Simulation summary

PBEsol predicts that Zr2NbSiC4 (P3m1) has an electronic density of states near the Fermi level (within about 0.2 eV) of 0.384 states/eV per atom, a G_Hill of 49.18 GPa, a Hill-averaged Young's modulus of 134.4 GPa, an elastic constant C11 of 251.0 GPa, an elastic constant C12 of 114.3 GPa and an elastic constant C13 of 121.2 GPa.